## half-Heusler NiMgSb
r²SCAN results
reflectance contrast between polarisations at 555 nm: 0 points